First-principles data

[PBEsol] LuAlTa2O8 [P2]: polycrystalline shear wave velocity = 2.800 km s⁻¹, Debye temperature (elastic) = 417.8 K
[PBEsol] SnTiZr [P4/nmm, tetragonal]: average volume per atom = 20.3 A^3/atom
[HSE06+D3(BJ)] ordered In0.125Ga0.875Se0.75S0.25 [P3m1, trigonal], substitutional zinc impurity at the indium site (Zn_In), 1 in 4: calculated largest gap near E_F = 1.399 eV, calculated occupied-unoccupied gap = 0.000 eV
[r2SCAN+D3(BJ)] Al3IrLa [I4mm, tetragonal], (1 0 0) face, 10.7 Å film: workfunction = 3.87 eV
[PBEsol] GeSi5 [P21/m, monoclinic]: calculated band gap = 0.44 eV
[HSE06] Ta2SrO6 [C2/m, monoclinic], (0 1 0) face, 3.9 Å film: mean NN distance = 1.905 angstrom, height difference between the highest and lowest nuclei in the film = 3.130 angstrom, smallest interatomic separation = 1.798 angstrom
[PBEsol] Al3MnBa [Pm-3m, cubic], neutral barium on the aluminum site (Ba_Al), 40-atom cell (remark: doubtful): near-Fermi-level density of states (DOS, window half-width ≈ 0.4 eV) = 0.418 states/eV per atom
[SevenNet-0 (machine-learned potential)] ordered GaTe0.5S0.5, neutral gallium vacancy defect (Vac_Ga) (next to 1 Ga, 2 S and 1 Te) in a sheet, 32-atom cell, from the pure elements: ΔE_f = 1.30 eV
[LDA] Cu2CaAs2 [P-3m1, trigonal], (11-20) face, 8.0 Å film (remark: doubtful: it includes the strain energy of another functional's geometry): surface energy per unit area = 0.91 J/m^2
[SevenNet-0 (machine-learned potential)] D024 TiPd3 [P63/mmc], Mo substituting for Ti (site 2 of 2), 1 in 12: substitution energy = 2.00 eV
[r2SCAN+D4] ordered AlP0.4As0.6 [C2, monoclinic], (1 0 0) face, 4.4 Å film: surface energy per unit area = 1.74 J/m^2
[PBEsol] HfBa6O8 [Fm-3m, cubic], substitutional calcium impurity at the barium site (Ca_Ba), 1 in 12: substitution energy = -0.27 eV
[r2SCAN] ordered Hf1.5Zr0.5Rh [P4/mmm, tetragonal]: near-Fermi-level density of states (DOS, window half-width ≈ 0.4 eV) = 0.792 states/eV per atom
[r2SCAN+SOC] ScLa3Sr3Se8 [R-3m, rhombohedral]: near-Fermi-level density of states (DOS, window half-width ≈ 0.4 eV) = 0.387 states/eV per atom
[r2SCAN+rVV10] MnS2O6F2 [P-3, trigonal], two-dimensional structure, 2 layers: hole effective mass m_h* harmonically averaged over directions = 3.904 mₑ, largest atomic spin magnetic moment = 4.438 μ_B
[EV93] ordered Cd0.25Zn0.75Se0.75Te0.25 [R3m, rhombohedral], neutral zinc on the tellurium site (Zn_Te), 32-atom cell: calculated largest gap near E_F = 0.864 eV, calculated occupied-unoccupied gap = 0.364 eV